{"compound": "hexagonal CsMnI₃", "space_group": "P6₃/mmc, no. 194", "method": "r2SCAN+U+rVV10", "vibrational Helmholtz energy A_vib at 50 K [meV per atom]": 11, "vibrational Helmholtz energy A_vib at 100 K [meV per atom]": 0.0, "vibrational Helmholtz energy A_vib at 200 K [meV per atom]": -39, "vibrational Helmholtz energy A_vib at 298 K [meV per atom]": -89, "vibrational Helmholtz energy A_vib at 600 K [meV per atom]": -289, "vibrational Helmholtz energy A_vib at 1000 K [meV per atom]": -614}
{"compound": "orthorhombic Bi₂CoRuO₈", "space_group": "Cmmm, no. 65", "system": "evaluated at temperature T = 300 K", "method": "r2SCAN+U", "cubic-to-harmonic force ratio in percent at classical thermal displacements": 15, "percentage contribution of four-phonon processes to the scattering of heat-carrying phonons": 6, "percentage of lattice thermal conductivity from wave-like tunnelling": 2}
{"compound": "Zr2Se3S3", "space_group": "Pm", "method": "r2SCAN and r2SCAN+rVV10", "remark": "signs depend on the cell's orientation", "Pockels coefficient r62 [pm/V]": 0.16, "Pockels coefficient r21 [pm/V]": 0.09, "Pockels coefficient r23 [pm/V]": -0.05, "Pockels coefficient r42 [pm/V]": 0.03}
{"compound": "monoclinic TiSe₃", "space_group": "P2₁/m, no. 11", "method": "r2SCAN+SOC", "remark": "The undoped crystal's own electrons and holes change the coefficient by 10 μV/K or more up to 10¹⁹ per cm³ at 300 K, up to 10²⁰ at 600 K and up to 10²⁰ at 900 K, and the second set's often at heavier doping and lower temperature too. Those values, of which some even have their sign reversed, hang on the gap, and on giving electrons and holes the same relaxation time. r2SCAN usually makes a gap too narrow. HSE06 gives these bands a gap of 0.46 eV", "ratio of electrical conductivity to relaxation time along the highest-conductivity axis at 300 K without doping [×10¹⁸ per Ω m s]": 0.70, "ratio of electrical conductivity to relaxation time along the highest-conductivity axis at 600 K without doping [×10¹⁸ per Ω m s]": 6.8, "ratio of electrical conductivity to relaxation time along the highest-conductivity axis at 900 K without doping [×10¹⁸ per Ω m s]": 18, "undoped conductivity-to-relaxation-time ratio in the second most conductive principal direction at 300 K [×10¹⁸ per Ω m s]": 0.23, "undoped conductivity-to-relaxation-time ratio in the second most conductive principal direction at 600 K [×10¹⁸ per Ω m s]": 2.5, "undoped conductivity-to-relaxation-time ratio in the second most conductive principal direction at 900 K [×10¹⁸ per Ω m s]": 7.4}
{"compound": "triclinic As₂Se₃", "space_group": "P1̄, no. 2", "method": "r2SCAN+rVV10 and r2SCAN", "frequency of the strongest IR mode [1/cm]": 221, "integrated intensity of the strongest infrared absorption band [km/mol]": 177, "total IR intensity [km/mol]": 450, "ω_LO,max [1/cm]": 277}
{"compound": "CsCoCl3·2H2O", "space_group": "Pcca", "method": "r2SCAN+U", "c_V(298 K) [J/g·K]": 0.564}
{"compound": "orthorhombic RbCdBr₃", "space_group": "Pnma, no. 62", "system": "evaluated at temperature T = 300 K", "method": "r2SCAN+rVV10", "cubic-to-harmonic force ratio in percent at classical thermal displacements": 28, "percentage contribution of four-phonon processes to the scattering of heat-carrying phonons": 11, "percentage of lattice thermal conductivity from wave-like tunnelling": 27}
{"compound": "K2NiF4-type Rb₂MgF₄", "space_group": "I4/mmm, no. 139", "system": "hole carriers", "method": "r2SCAN+SOC", "remark": "The holes are so heavy that they may hop rather than move in bands, which the calculation assumes", "peak thermoelectric power factor per relaxation time at 300 K [×10¹⁰ W/(m K² s)]": 15, "peak thermoelectric power factor per relaxation time at 600 K [×10¹⁰ W/(m K² s)]": 20, "peak thermoelectric power factor per relaxation time at 900 K [×10¹⁰ W/(m K² s)]": 23}